crystalline NiRh/HfO2 interface, interfacial oxygen 7 nm⁻² | r²SCAN (remark: a learned potential made the glass) | work function of the separated electrode 6.176 eV | work per unit area to separate the interface without relaxation 1.985 J m⁻²
α-Ti3AlC2(0001) on top of tetragonal CuAlS2(101) | r2SCAN+rVV10 | shortest film–substrate distance 2.36 angstrom | interface dipole (ID) 0.41 eV
tetragonal InGaAs2(112) [zincblende (110)]/tetragonal BaSrTi2O6(100) [perovskite (110)] junction | r2SCAN+rVV10 with HSE06 band edges | VBM of InGaAs2 relative to BaSrTi2O6 3.12 eV | CBM of InGaAs2 relative to BaSrTi2O6 0.37 eV
orthorhombic Ta3S2(010) on top of monoclinic Cu6Sn5(001) | r2SCAN+rVV10 | W_sep 0.66 J m⁻² | shortest film–substrate distance 2.23 angstrom | contact potential difference V_CPD 0.47 eV
orthorhombic PtSi(011)/trigonal SrMg2N2(10-11) interface | r2SCAN+rVV10 with HSE06 band edges (remark: this method failed a lab check: a barrier's change between two metals on one substrate) | electron Schottky barrier 0.90 eV | hole Schottky barrier 2.05 eV
P4mm BaTiO3(110), distorted by relaxation, on monolayer MoS2 | r2SCAN+rVV10 (remark: this method missed its lab check) | ion-clamped dielectric constant of the film perpendicular to its plane 5.59
film of CuAu(101) on CoSi2(111) (fluorite structure) | r2SCAN+rVV10 | W_sep 2.82 J m⁻² | Wad (capped at 2γ_metal) 2.81 J m⁻² | metal–substrate distance 1.91 angstrom
Cu3Al/SiO2 interface | r2SCAN with HSE06 band edges (remark: a learned potential made the glass; doubtful) | hole Schottky barrier 5.171 eV